ωB97M-V//ωB97X-D3(BJ) predicts that the gas-phase dissociative electron attachment e⁻ + Ge(OH)(acac) → Ge(acac)⁻ + OH (acac: acetylacetonato) (remark: not checked against measurements; a ground state's spin is unsure) has a thermochemical threshold energy at 0 K of 3.85 eV. B2GP-PLYP-D3(BJ)//ωB97X-D3(BJ) predicts that the gas-phase dissociative ionization e⁻ + GaH(OMe) → GaH + OCH3⁺ (rearranged) + 2 e⁻ (remark: not checked against measurements) has a thermochemical threshold energy at 0 K of 9.59 eV. B2GP-PLYP-D3(BJ)//ωB97X-D3(BJ) gives the reaction B(GeH3)Cl2(g) + e⁻ → BCl2(g) + GeH3⁺(g) + 2e⁻ (remark: not checked against measurements) a thermochemical threshold energy at 0 K of 11.36 eV. PBE0-D3(BJ)//ωB97X-D3(BJ) predicts that dissociative electron attachment to gas-phase Co(SiCl3)(CO)2 producing Co(SiCl3)(CO)⁻ and CO (remark: not checked against measurements; a ground state's spin is unsure) has a thermochemical threshold energy at 0 K of -1.09 eV. ωB97M-V//ωB97X-D3(BJ) gives the gas-phase dissociative ionization e⁻ + Hf(CH2Ph)Cl3 → Hf(CH2Ph)Cl2⁺ (rearranged) + Cl + 2 e⁻ (remark: not checked against measurements) a thermochemical threshold energy at 0 K of 10.72 eV. B2GP-PLYP-D3(BJ)//ωB97X-D3(BJ) predicts that e + Cu(O2CH)2 → O2CH + Cu(O2CH)+ + 2e (dissociative ionization, gas phase) (remark: not checked against measurements) has a thermochemical threshold energy at 0 K of 12.83 eV. r2SCAN-D4//ωB97X-D3(BJ) gives the gas-phase ion-pair formation e⁻ + Ta(NtBu)(NH2)3 → Ta(NH2)3⁺ + NtBu⁻ + e⁻ (remark: not checked against measurements) a thermochemical threshold energy at 0 K of 11.18 eV. B2GP-PLYP-D3(BJ)//ωB97X-D3(BJ) predicts that the gas-phase dissociative electron attachment e⁻ + AlMe(CF3) → Al(CF3)⁻ + CH3 (remark: not checked against measurements) has a thermochemical threshold energy at 0 K of 1.20 eV. r2SCAN-D4//ωB97X-D3(BJ) predicts that the gas-phase dissociative electron attachment e⁻ + VS → V⁻ + S (remark: not checked against measurements) has a thermochemical threshold energy at 0 K of 4.24 eV. PBE0-D3(BJ)//ωB97X-D3(BJ) gives the gas-phase dissociative ionization e⁻ + BCl3(SMe2) → BCl3⁺ + Me2S + 2 e⁻ (remark: not checked against measurements) a thermochemical threshold energy at 0 K of 11.98 eV. r2SCAN-D4//ωB97X-D3(BJ) gives e + HfCl2(NH2) → NH2 + HfCl2+ + 2e (dissociative ionization, gas phase) (remark: not checked against measurements) a thermochemical threshold energy at 0 K of 11.99 eV. ωB97M-V//ωB97X-D3(BJ) predicts that the gas-phase dissociative ionization e⁻ + In(NMe3) → In⁺ + NMe3 + 2 e⁻ (remark: not checked against measurements) has a thermochemical threshold energy at 0 K of 6.10 eV. PBE0-D3(BJ)//ωB97X-D3(BJ) gives the gas-phase ion-pair formation e⁻ + SnH3Me → SnH2Me⁺ + H⁻ + e⁻ (remark: not checked against measurements) a thermochemical threshold energy at 0 K of 9.64 eV. r2SCAN-D4//ωB97X-D3(BJ) gives the gas-phase dissociative ionization e⁻ + APTES → Si(OEt)3⁺ + NH2CH2CH2CH2 + 2 e⁻ (parent molecule: (3-aminopropyl)triethoxysilane) (remark: not checked against measurements) a thermochemical threshold energy at 0 K of 9.57 eV. B2GP-PLYP-D3(BJ)//ωB97X-D3(BJ) predicts that the gas-phase dissociative ionization e⁻ + ZnH(OEt) → Zn(OEt) + H⁺ + 2 e⁻ (remark: not checked against measurements) has a thermochemical threshold energy at 0 K of 16.94 eV. ωB97M-V//ωB97X-D3(BJ) gives the gas-phase ion-pair formation e⁻ + 1-C4H8 → C2H5⁺ + C2H3⁻ + e⁻ (parent molecule: 1-butene) (remark: not checked against measurements) a thermochemical threshold energy at 0 K of 11.54 eV. PBE0-D3(BJ)//ωB97X-D3(BJ) gives the formation of the NbO⁺/F⁻ ion pair in electron collisions with free NbOF molecules (remark: not checked against measurements) a thermochemical threshold energy at 0 K of 9.67 eV. B2GP-PLYP-D3(BJ)//ωB97X-D3(BJ) predicts that the reaction AsH2(SH)(g) + e⁻ → AsH2(g) + SH⁺(g) + 2e⁻ (remark: not checked against measurements) has a thermochemical threshold energy at 0 K of 12.79 eV. B2GP-PLYP-D3(BJ)//ωB97X-D3(BJ) gives the gas-phase dissociative electron attachment e⁻ + SiH2(NEt2) → SiH2 + NEt2⁻ (remark: not checked against measurements) a thermochemical threshold energy at 0 K of 2.35 eV. PBE0-D3(BJ)//ωB97X-D3(BJ) predicts that the electron-induced breakup of a free Ti(SiH3)Cl3 molecule into structurally rearranged Ti(SiH3)Cl2⁺, a neutral chlorine atom and 2 outgoing electrons (remark: not checked against measurements) has a thermochemical threshold energy at 0 K of 11.94 eV. ωB97M-V//ωB97X-D3(BJ) predicts that the gas-phase dissociative ionization e⁻ + InCl2(NMe3) → InCl(NMe3)⁺ + Cl + 2 e⁻ (remark: not checked against measurements) has a thermochemical threshold energy at 0 K of 10.22 eV. PBE0-D3(BJ)//ωB97X-D3(BJ) gives dissociative electron ionisation of an isolated InCl2Br molecule giving neutral InCl2, Br⁺ and 2 outgoing electrons (remark: not checked against measurements) a thermochemical threshold energy at 0 K of 14.88 eV. B2GP-PLYP-D3(BJ)//ωB97X-D3(BJ) gives the reaction TiH4(g) + e⁻ → TiH3⁺(g, rearranged) + H⁻(g) + e⁻ (remark: not checked against measurements) a thermochemical threshold energy at 0 K of 8.77 eV. B2GP-PLYP-D3(BJ)//ωB97X-D3(BJ) gives the gas-phase dissociative ionization e⁻ + tBuOH → CH3C(CH2)(CH3)OH + H⁺ + 2 e⁻ (parent molecule: tert-butanol) (remark: this method's mean absolute error is over its lab check's limit) a thermochemical threshold energy at 0 K of 17.83 eV. r2SCAN-D4//ωB97X-D3(BJ) gives electron-impact production of Cl⁺ from gaseous NbCl with neutral Nb and 2 free electrons in the final state (remark: not checked against measurements) a thermochemical threshold energy at 0 K of 17.54 eV. PBE0-D3(BJ)//ωB97X-D3(BJ) gives dissociative electron ionisation of an isolated SeOBr2 molecule giving neutral SeOBr, Br⁺ and 2 outgoing electrons (remark: not checked against measurements) a thermochemical threshold energy at 0 K of 13.47 eV. ωB97M-V//ωB97X-D3(BJ) predicts that the gas-phase dissociative ionization e⁻ + Si(OMe)(OEt) → Si(OEt)⁺ + OCH3 + 2 e⁻ (remark: not checked against measurements) has a thermochemical threshold energy at 0 K of 10.70 eV. CCSD(T)//ωB97X-D3(BJ) predicts that the gas-phase dissociative electron attachment e⁻ + PFBr → PBr + F⁻ (remark: not checked against measurements) has a thermochemical threshold energy at 0 K of 1.38 eV. ωB97M-V//ωB97X-D3(BJ) predicts that dissociative electron attachment to gas-phase Ta(OH)3 forming OH⁻ and Ta(OH)2 (remark: not checked against measurements; a ground state's spin is unsure) has a thermochemical threshold energy at 0 K of 3.52 eV. PBE0-D3(BJ)//ωB97X-D3(BJ) predicts that the gas-phase dissociative electron attachment e⁻ + InMe3(SMe2) → InMe2(SMe2)⁻ (as loosely held pieces) + CH3 (remark: not checked against measurements) has a thermochemical threshold energy at 0 K of 1.74 eV. r2SCAN-D4//ωB97X-D3(BJ) predicts that the gas-phase dissociative electron attachment e⁻ + MgCl(OEt) → MgCl + OEt⁻ (remark: not checked against measurements) has a thermochemical threshold energy at 0 K of 2.24 eV. r2SCAN-D4//ωB97X-D3(BJ) gives fragmentation of a free SiS molecule into the Si⁻ anion and atomic sulfur upon electron capture (remark: not checked against measurements) a thermochemical threshold energy at 0 K of 4.72 eV.